DFT results

rev-vdW-DF2 gives subsurface P interstitial at the Si-terminated C54 TiSi₂(111) surface (axes a < b < c, 1.5 P atoms/nm², most stable site up to 2.15 Å deep) (remark: this method missed its lab check on pure metals; the clean surface is partly reconstructed; a host atom moved far off its site; metastable, as a structure with a displaced host atom lies over 1 eV lower) an absorption energy (P taken from gaseous PH3 minus 3/2 H2, negative if exothermic) of 1.21 eV and an energy relative to P on the surface of 2.11 eV. BEEF-vdW on rescaled rev-vdW-DF2 geometries predicts that subsurface N_i in Rh(111) (N coverage of 1.8 atoms/nm², most favorable site at most 2.15 Å beneath the surface) (remark: the same calculation in rev-vdW-DF2 missed its lab check on pure metals) has an absorption energy (N taken from gaseous NH3 minus 3/2 H2, negative if exothermic) of 1.84 eV and an energy relative to N on the surface of 1.29 eV. RPBE on rescaled rev-vdW-DF2 geometries gives an interstitial B atom in the subsurface layers of the Al/Sc-terminated Al₃Sc(111) slab (B coverage of 1.1 atoms/nm², most favorable site at most 2.15 Å beneath the surface) (remark: the same calculation in rev-vdW-DF2 missed its lab check on pure metals; a host atom moved far off its site) an absorption energy (B taken from gaseous BH3 minus 3/2 H2, negative if exothermic) of -0.14 eV and an energy relative to B on the surface of 0.02 eV. RPBE on rescaled rev-vdW-DF2 geometries gives subsurface Si_i in Ir(111) (1.7 × 10¹⁴ Si atoms/cm², most stable position in the 2.15–4.3 Å depth range) (remark: the same calculation in rev-vdW-DF2 missed its lab check on pure metals; metastable, as a structure with a displaced host atom lies over 1 eV lower) an absorption energy (Si taken from solid Si, negative if exothermic) of 3.07 eV and an energy relative to Si on the surface of 4.32 eV. BEEF-vdW on rescaled rev-vdW-DF2 geometries predicts that subsurface C_i in Pd(100) (C coverage of 1.6 atoms/nm², most favorable site at most 2.15 Å beneath the surface) (remark: the same calculation in rev-vdW-DF2 missed its lab check on pure metals) has an absorption energy (C taken from gaseous CH4 minus 2 H2, negative if exothermic) of 1.45 eV and an energy relative to C on the surface of 0.34 eV. r2SCAN+rVV10 on rescaled rev-vdW-DF2 geometries gives subsurface P_i in W(110) (1.8 × 10¹⁴ P atoms/cm², most stable position in the 2.15–4.3 Å depth range) (remark: the same calculation in rev-vdW-DF2 missed its lab check on pure metals) an absorption energy (P taken from gaseous PH3 minus 3/2 H2, negative if exothermic) of 6.09 eV and an energy relative to P on the surface of 8.82 eV. RPBE on rescaled rev-vdW-DF2 geometries gives subsurface interstitial C under the Ru/Si-terminated CsCl-type RuSi(110) surface (1.4 × 10¹⁴ C atoms/cm², most stable position in the 2.15–4.3 Å depth range) (remark: the same calculation in rev-vdW-DF2 missed its lab check on pure metals) an absorption energy (C taken from gaseous CH4 minus 2 H2, negative if exothermic) of 3.73 eV and an energy relative to C on the surface of 1.05 eV. RPBE on rescaled rev-vdW-DF2 geometries gives subsurface interstitial H under the Si-terminated TaSi2(10-12) surface (1.0 H atoms/nm², most stable site 2.15 to 4.3 Å deep) (remark: the same calculation in rev-vdW-DF2 missed its lab check on pure metals) an absorption energy (H taken from gaseous ½ H2, negative if exothermic) of 0.80 eV and an energy relative to H on the surface of 1.01 eV. BEEF-vdW on rescaled rev-vdW-DF2 geometries gives subsurface interstitial F under the Cu(111) surface (2.0 F atoms/nm², most stable site up to 2.15 Å deep) (remark: the same calculation in rev-vdW-DF2 missed its lab check on pure metals) an absorption energy (F taken from gaseous HF minus ½ H2, negative if exothermic) of 2.15 eV and an energy relative to F on the surface of 2.44 eV. r2SCAN+rVV10 on rescaled rev-vdW-DF2 geometries predicts that subsurface interstitial B under the ferromagnetic Co(0001) surface (B coverage of 2.1 atoms/nm², most favorable site at most 2.15 Å beneath the surface) (remark: the same calculation in rev-vdW-DF2 missed its lab check on pure metals) has an absorption energy (B taken from gaseous BH3 minus 3/2 H2, negative if exothermic) of -0.24 eV and an energy relative to B on the surface of -0.19 eV. r2SCAN+rVV10 on rescaled rev-vdW-DF2 geometries predicts that subsurface Cl interstitial at the Al-terminated θ-CuAl₂(001) surface (1.4 × 10¹⁴ Cl atoms/cm², most stable position in the 2.15–4.3 Å depth range) (remark: the same calculation in rev-vdW-DF2 missed its lab check on pure metals; metastable, as a structure with a displaced host atom lies lower) has an absorption energy (Cl taken from gaseous HCl minus ½ H2, negative if exothermic) of 2.70 eV and an energy relative to Cl on the surface of 4.30 eV. BEEF-vdW on rescaled rev-vdW-DF2 geometries predicts that an interstitial S atom in the subsurface layers of the Ni/Si-terminated NiSi(111) slab (axes b < a < c, 1.3 S atoms/nm², most stable site 2.15 to 4.3 Å deep) (remark: the same calculation in rev-vdW-DF2 missed its lab check on pure metals; a host atom moved far off its site; metastable, as a structure with a displaced host atom lies over 1 eV lower) has an absorption energy (S taken from gaseous H2S minus H2, negative if exothermic) of 3.09 eV and an energy relative to S on the surface of 4.33 eV.